Computed values

r2SCAN+rVV10 predicts that Cl13PRe2 in P21/m, no. 11 has an electron density of states mass of 10 m_e, an effective density of conduction states at 300 K of 8.1e+20 per cm³, a distance to the next conduction band of its spin of 0.01 eV, a hole mass of 13 m_e, a hole density of states mass of 8.5 m_e and an effective density of valence states at 300 K of 6.3e+20 per cm³.
r2SCAN+rVV10 gives Cl7Na3Re in Cm, no. 8 an electron density of states mass of 16 m_e, an effective density of conduction states at 300 K of 1.6e+21 per cm³, a distance to the next conduction band of its spin of 0.00 eV, a hole density of states mass of 19 m_e, an effective density of valence states at 300 K of 2e+21 per cm³ and a distance to the next valence band of its spin of 0.08 eV.
r2SCAN+rVV10 gives C10H16N2S2 in C2/c, no. 15 an electron density of states mass of 5.7 m_e, an effective density of conduction states at 300 K of 3.4e+20 per cm³, a distance to the next conduction band of 0.07 eV, a hole mass of 8.7 m_e, a hole density of states mass of 10 m_e and an effective density of valence states at 300 K of 8.5e+20 per cm³.
r2SCAN+U predicts that CeCl8Li2Pu in P2/m, no. 10 has an electron density of states mass of 17 m_e, an effective density of conduction states at 300 K of 1.8e+21 per cm³, a distance to the next conduction band of its spin of 0.18 eV, a distance to the conduction bottom of the other spin of 1.53 eV, a hole density of states mass of 21 m_e and an effective density of valence states at 300 K of 2.4e+21 per cm³.
r²SCAN predicts that Cu2MgO4 in I41/a has an electron density of states mass of 2.3 m_e, an effective density of conduction states at 300 K of 8.5e+19 per cm³, a distance to the next conduction band of 0.80 eV, a hole mass of 5.1 m_e, a hole density of states mass of 11 m_e and an effective density of valence states at 300 K of 9.4e+20 per cm³.
r²SCAN predicts that As3Ca5F in I4/mcm, no. 140 has an electron density of states mass of 1.3 m_e, an effective density of conduction states at 300 K of 3.7e+19 per cm³, a distance to the next conduction band of 0.16 eV, a hole mass of 0.50 m_e, a hole density of states mass of 0.95 m_e and an effective density of valence states at 300 K of 2.3e+19 per cm³.
r²SCAN gives FeLa2RaS5 in I4/mcm, no. 140 an electron density of states mass of 6.1 m_e, an effective density of conduction states at 300 K of 3.8e+20 per cm³, a distance to the next conduction band of its spin of 0.00 eV, a hole mass of 2.6 m_e, a hole density of states mass of 5.9 m_e and an effective density of valence states at 300 K of 3.6e+20 per cm³.
r²SCAN predicts that AlAs2CsO7 in P-1, no. 2 has an electron density of states mass of 0.49 m_e, an effective density of conduction states at 300 K of 8.5e+18 per cm³, a distance to the next conduction band of 1.42 eV, a hole mass of 6.0 m_e, a hole density of states mass of 8.0 m_e and an effective density of valence states at 300 K of 5.7e+20 per cm³.